r²SCANh predicts that Zn2SiS4 (I-42m) has a magnetization M of 0.00 μB/atom.

r²SCAN+D4 predicts that AlOBr (P21/c) has a magnetization M of 0.00 μB/atom.

r²SCAN+rVV10 predicts that PbHfBr6 (P-31c) has a formation enthalpy of -1.35 eV atom⁻¹.

r²SCAN+U gives UBO4 (I4_1/amd) a mean atomic volume of 10.7 Å³ per atom.

GGA-PBE predicts that UPtGa2 (Cmcm) has a formation enthalpy of -0.52 eV atom⁻¹.

GGA-PBE gives SiAs2O4F2 (P-1) a calculated smallest direct band-gap energy Eg,dir of 5.05 eV.

r²SCAN gives ScNiP (F-43m) a mean atomic volume of 15.0 Å³ per atom.

r²SCAN predicts that LiGaSi2O6 (Aea2) has a magnetization M of 0.00 μB/atom.

r²SCAN+U gives VReBr6 (P31m) a maximum on-site magnetic moment of 2.35 Bohr magnetons and a saturation magnetisation μ_0M_s of 0.00 T.

r²SCAN gives KLiBeF4 (P3) a mean atomic volume of 11.7 Å³ per atom.

r²SCAN gives Pd4InSb12 (Im-3) a ρ_calc of 7.64 g/cm³, a signed distance to the hull of all other phases (positive above) of 55 meV per atom, a cohesive energy per atom of 3.12 eV atom⁻¹ and a total DOS at the Fermi energy of 0.55 per eV per atom.

r²SCAN predicts that UFe4Al8 (I4/mmm) has a calculated E_gap of 0.00 eV.

r²SCAN predicts that Ti2VMnOs4 (I4/mmm) has a magnetization M of 0.46 μB/atom.

r²SCAN predicts that ZnPS3 (I4_1) has a mean atomic volume of 45.3 Å³ per atom.

r²SCAN predicts that Mn3Ga4Si3N10 (C2) (element: Ga) has an electric field gradient Vzz at the Ga site of -2.71 10²¹ V/m², an EFG asymmetry parameter η at Ga of 0.72, a nuclear quadrupole coupling constant (NQCC) of gallium-69 of 11.22 MHz and a ⁶⁹Ga NQR frequency of 6.08 MHz.

r²SCAN gives SrCaN2 (C2/m) a mean atomic volume of 19.9 Å³ per atom.

r²SCAN predicts that U3Sb2N3 (P4/nmm) has a ρ_calc of 10.53 g/cm³, a signed distance to the hull of all other phases (positive above) of 60 meV per atom, a cohesive energy per atom of 5.82 eV atom⁻¹ and a total DOS at the Fermi energy of 0.64 per eV per atom.

HSE predicts that CuFeGe2N4 (Pc) has a calculated E_gap of 2.15 eV.

G₀W₀@r²SCAN, before the exciton predicts that MgAl2GeO6 (R3) has a one-shot GW bandgap before subtracting the exciton binding energy of 7.66 eV.

r²SCAN gives GdRh2Pb (Fm-3m) a rigidity modulus of 40 GPa and a Young's modulus of 108 GPa.

GGA-PBE predicts that Na5AgO4 (Cmcm) has a magnetization M of 0.00 μB/atom.

GGA-PBE predicts that Cs2CuAlCl6 (C2) has a formation enthalpy of -1.62 eV atom⁻¹.

r²SCAN+rVV10 predicts that SrPtSi3 (I4mm) has a mean atomic volume of 18.3 Å³ per atom.

r²SCAN+rVV10 gives Au2Sc3F15 (P-1) a ρ_calc of 3.84 g/cm³, a signed distance to the hull of all other phases (positive above) of 48 meV per atom and a cohesive energy per atom of 4.66 eV atom⁻¹.

r²SCAN predicts that YIrPtSnSi (P4/nmm) has a mean atomic volume of 18.7 Å³ per atom.

a study of an altermagnet's splitting in HSE06 (with r²SCAN's k-mesh correction) predicts that AgF2 (I41/a) has a mean altermagnetic spin-splitting energy calculated with the HSE06 hybrid functional of 0.039 eV.

r²SCAN+rVV10 fit to orders predicts that K2Mn2CrS4 (Ibam) (transition: Néel) has a paramagnetic Curie temperature θp by total-energy mapping of magnetic orders of -2130 K.

GGA-PBE gives SrFeH8 (Cmcm) (no spin) a mean atomic volume of 8.6 Å³ per atom.

r²SCAN+U predicts that CsNa2MnO4 (I-42m) has a ρ_calc of 3.75 g/cm³.

the Bethe-Salpeter equation (on r²SCAN's bands) gives elpasolite K2LiScF6 a Bethe-Salpeter binding energy Eb of the first singlet exciton of 3.369 eV, an energy offset ΔE of the lowest optically bright exciton from the lowest singlet state of 342 meV, a total oscillator strength of the lowest bright exciton of 0.97 per nm³, a f_osc (first bright exciton, optimal polarization) of 1.0 per nm³ and an exciton singlet–triplet splitting of 219.6 meV.

r²SCAN+rVV10 predicts that (H3O)H2PO3 (P1) has a mean atomic volume of 9.4 Å³ per atom.

HSE gives ThSn2O4 (I4/mmm) a calculated E_gap of 2.05 eV.